Simulation summary

With r2SCAN ΔSCF, we obtain for an oxygen divacancy in wurtzite BeO (space group No. 186) (charge 0, atom: Be with 2 O at 1.65 Å, 1.6 Å from the defect) (remark: such values missed their lab check, which had only other elements) a ΔBE(Be 1s) vs. defect-free bulk of -1.09 eV, an initial-state term of ΔE_B(Be 1s) (defective minus perfect crystal) of 0.27 eV and a final-state relaxation contribution to the Be 1s BE shift from the perfect-lattice value of -1.36 eV.